Computed values

Formula & Symmetry & System & Method & Remark & VBM depth below vacuum [eV] & measured \\
\hline
In3PAsSb & Imm2 & (010) surface, 4.4 Å film & TPSS & - & 4.76 & - \\
α-MoO3 & Pnma & sheet, 2 layers & DFT (LDA) & - & 8.73 & MoO3 (Pnma): ionisation energy 9.5 eV \\
wurtzite InN & P63mc & (10-10) surface, 6.2 Å film & hybrid DFT (HSE06) & - & 5.70 & - \\
rhombohedral Sb2SeTe2 & No. 166 & two-dimensional (2D) nanosheet, 3 layers & PBE+D3(BJ) & doubtful & 4.54 & - \\